Carbon substituting for nitrogen neighboring zirconium substituting for aluminum (C_N–Zr_Al) in AlN (charge -1, spin 1/2, about Cs symmetry, nucleus: Al with 4 N at 1.86 to 1.91 Å, 3.01 Å from the atom with the most spin) was studied in r2SCAN on HSE06 geometries (remark: the isotropic part lacks core polarization), where its isotropic hyperfine parameter a for ²⁷Al equals 31.5 MHz and its axial part b of the aluminum-27 hyperfine interaction (A∥ = A_iso + 2b) equals -0.47 MHz.